Computed values

## Hg3BF4AsTe in P3m1, no. 156
r²SCAN+rVV10 results
net magnetic moment: 0.00 μB per atom

## Ir5Cs2O10 in P-1, no. 2
r2SCAN meta-GGA results
net magnetic moment: 0.00 μB per atom

## IrBa4O6 in R-3c, no. 167
r2SCAN meta-GGA results
net magnetic moment: 0.00 μB per atom

## PdReN2 in P63/mmc
r2SCAN meta-GGA results
net magnetic moment: 0.00 μB per atom